DFT results

We ran HSEsol on CuHg2BSe2S2 (P1) and found that its calculated band gap is 0.82 eV.
When Ta2NbSe6H3 (Cm) is calculated with GW (G0W0@r2SCAN), the calculated band gap is 2.43 eV.
We ran HISS on the (010) surface of GdTaO4 (P2/c) (5.5 Å film) (remark: doubtful: the k-points may have missed a band edge, or a crossing of bands) and found that its calculated band gap is 6.93 eV.
When a cubic Rb$_{2}$NbCl$_{6}$(111) slab (Fm-3m) (5.7 Å film) is calculated with r2SCAN+SOC, the calculated band gap is 0.00 eV.
We ran r2SCAN meta-GGA on OII-hafnium oxide and found that its calculated band gap is 3.98 eV. Experiment gives HfO2 (phase not stated) a band gap of 5.93 eV.
We ran HISS on a monoclinic In$_{2}$GaAlTe$_{4}$(100) slab (C2) (17.6 Å film) and found that its calculated band gap is 1.41 eV.
When a hexagonal In$_{2}$AlAs$_{3}$(10-10) slab (P6$_{3}$mc) (3.6 Å film) is calculated with HSE06 hybrid DFT, the calculated band gap is 2.26 eV.
When triclinic Mg$_{2}$Zn$_{3}$S$_{2}$O$_{3}$ (P1) is calculated with r2SCANh, the calculated band gap is 2.96 eV.
We ran vdW-DF-cx on a rhombohedral NiCuF$_{6}$(11-20) slab (R-3) (9.7 Å film) and found that its calculated band gap is 0.00 eV.
We ran HSE12 on YCuO3 (Pnma) and found that its calculated band gap is 2.16 eV.
When RbCdInIBr5 (P1) is calculated with HSE06 hybrid DFT, the calculated band gap is 3.54 eV.
We ran HSE06 hybrid DFT on a hexagonal Nb$_{2}$CoAl$_{3}$(10-10) slab (P6$_{3}$/mmc) (4.4 Å film) and found that its calculated band gap is 0.00 eV.